DFT results

W<sub>3</sub>Al (Pm-3n, No. 223), point defect Zn<sub>Al</sub>, on 1 of 8 sublattice sites; BEEF-vdW (remark: doubtful: it includes the strain energy of another functional's geometry); substitution energy: 1.08 eV
ScZrRuGa (P4mm, No. 99); hybrid DFT (HSE06); density of states within about 0.2 eV of the Fermi energy: 0.201 states/eV per atom; average Fermi velocity: 4.225 10⁵ m/s